Simulation summary

## NiPtSi$_{2}$ (#99)
r²SCAN results
near-Fermi-level density of states (DOS, window half-width ≈ 0.2 eV): 0.245 states/eV per atom
mean Fermi velocity ⟨v$_{F}$⟩: 5.873 10⁵ m/s